1. CdZnSi2Sb2P2 (C2): PBEsol calculated band gap 0.3 eV